Task: estimate the r²SCAN+rVV10 result for interstitial hydrogen close to the interface of a-HfO2 on 1L WSe2 (0.3 Å into the monolayer WSe2 from interface 1, bonded to 1 O at charge +1, bonded to 1 Hf at charge -1) (remark: one site in one model; shallow levels aren't counted; its depth differs with its charge).
Answer: stable charge with the Fermi level at the VBM of monolayer WSe2 1 e and stable charge with the Fermi level at the CBM of monolayer WSe2 -1 e